optB86b-vdW gives In4PN3 (P-43m, No. 215) a bulk modulus of 104 GPa.

DFT-PBE predicts that LaIr3Si2 (P6/mmm, No. 191) has a volume of 17 Å³ per atom.